Calculated properties

- TaNbO4 (space group Cmmm): SevenNet-l3i5 (machine-learned potential) lowest optical phonon at the zone centre (negative if imaginary) 102.2 cm⁻¹